Simulation summary

* AlSb–GaSb mixed crystal with 32% GaSb and Cd impurities at a density of 10^20 cm⁻³ (growth conditions: 400 °C, anion share 0.65): VASP (PBEsol with hybrid band edges) common logarithm of the number of holes per cubic centimeter 19.44, acceptor energy level 0.0297 eV, dopant supersaturation 0.322 eV
* ZnTe–CdTe mixed crystal with 10% CdTe and As impurities at a density of 10^17.5 cm⁻³ (growth conditions: 500 °C, anion share 0): VASP (PBEsol) common logarithm of the number of holes per cubic centimeter 17.42, dopant supersaturation -0.721 eV
* 10^19.9 cm⁻³ Al-doped Si after growth at 1200 °C in 10^−3.5 bar of hydrogen followed by an anneal at 400 °C: HSE (25% exact exchange in Si, 33% in Ge) defect energies in mass action common logarithm of the number of holes per cubic centimeter 19.90, common logarithm of the solubility per cubic centimeter 19.73, dopant supersaturation 0.0903 eV
* ZnTe doped to 10^19.38 cm⁻³ with phosphorus and grown at 1000 °C with the anion chemical potential a fraction 0.2 of the way from the anion-poor to the anion-rich limit: HSE (33% exact exchange) defect energies in mass action common logarithm of the number of holes per cubic centimeter 19.36, log10 of the compensating charge density in e/cm³ 17.83
* 850 °C-grown Ge with 10^19.9/cm³ Ga doping: VASP (PBEsol with hybrid band edges) common logarithm of the number of holes per cubic centimeter 19.90, log10 of the compensating charge density in e/cm³ 12.66, common logarithm of the solubility per cubic centimeter 20.63, dopant supersaturation -0.475 eV
* Si, doped with 10^19.42 cm⁻³ Ga, grown at 1200 °C: VASP (PBEsol with hybrid band edges) common logarithm of the number of holes per cubic centimeter 19.42, log10 of the compensating charge density in e/cm³ 14.44, common logarithm of the solubility per cubic centimeter 20.04, dopant supersaturation -0.322 eV
* 1200 °C-grown Si with 10^19.3/cm³ B doping: HSE (25% exact exchange in Si, 33% in Ge) defect energies with mass action common logarithm of the number of holes per cubic centimeter 19.30, common logarithm of the solubility per cubic centimeter 19.68, dopant supersaturation -0.172 eV
* aluminum-doped 4H-SiC with a doping concentration of 10^19.5 cm⁻³, grown at 1725 °C, an anion share of 0.9 and a hydrogen pressure of 10^−1 bar: our DFT code (r2SCAN) (remark: hydrogen from H2 or its compound with the anion, whichever gives it the lower chemical potential) common logarithm of the number of holes per cubic centimeter 18.75, acceptor energy level 0.160 eV, common logarithm of the solubility per cubic centimeter 20.19, dopant supersaturation -0.551 eV
* Ge with 50% Si, doped with 10^20.3 cm⁻³ Ga, grown at 750 °C: VASP (PBEsol with hybrid band edges) common logarithm of the number of holes per cubic centimeter 20.30, log10 of the compensating charge density in e/cm³ 16.39, common logarithm of the solubility per cubic centimeter 19.98, dopant supersaturation 0.157 eV
* CuInSe2 grown at 950 °C (anion share 0.85, Cu share 1) with Zn at a doping level of 10^20.7 cm⁻³: HSE with 33% exact exchange common logarithm of the number of holes per cubic centimeter 20.03, acceptor energy level 0.0386 eV, common logarithm of the solubility per cubic centimeter 21.15, dopant supersaturation -0.112 eV
* ZnTe, doped with 10^20.2 cm⁻³ As, grown at 700 °C with anion share 0.1: VASP (PBEsol with hybrid band edges) common logarithm of the number of holes per cubic centimeter 19.87, acceptor energy level 0.0495 eV, log10 of the compensating charge density in e/cm³ 19.86, dopant supersaturation 0.417 eV
* InSe doped to 10^17.95 cm⁻³ with cadmium and grown at 650 °C with the anion chemical potential a fraction 1 of the way from the anion-poor to the anion-rich limit: our DFT code (r2SCAN) common logarithm of the number of holes per cubic centimeter 17.74, common logarithm of the solubility per cubic centimeter 17.59, dopant supersaturation 0.0846 eV
* Ge, doped with 10^18.5 cm⁻³ B, grown at 700 °C: VASP (PBEsol with hybrid band edges) common logarithm of the number of holes per cubic centimeter 18.50, acceptor energy level 0.00688 eV, common logarithm of the solubility per cubic centimeter 18.62, dopant supersaturation -0.0340 eV
* zinc-doped GaAs with a dopant concentration of 10^18.3 cm⁻³, annealed at 475 °C after growth at 550 °C, an anion share of 0.6 and a hydrogen partial pressure of 10^−1 bar: VASP (PBEsol with hybrid band edges) common logarithm of the number of holes per cubic centimeter 18.30, log10 of the compensating charge density in e/cm³ 13.64, dopant supersaturation -0.395 eV
* GaP, doped with 10^19.3 cm⁻³ Zn, grown at 720 °C with anion share 0.9 and 10^−1 bar of hydrogen, annealed at 550 °C: VASP (PBEsol with hybrid band edges) common logarithm of the number of holes per cubic centimeter 18.55, acceptor energy level 0.0451 eV, common logarithm of the solubility per cubic centimeter 18.50, dopant supersaturation 0.252 eV
* beryllium-doped GaP with a dopant concentration of 10^17.85 cm⁻³, annealed at 550 °C after growth at 650 °C, an anion share of 0.57 and a hydrogen partial pressure of 10^−1 bar: VASP (PBEsol with hybrid band edges) common logarithm of the number of holes per cubic centimeter 17.77, log10 of the compensating charge density in e/cm³ 15.32, dopant supersaturation -0.208 eV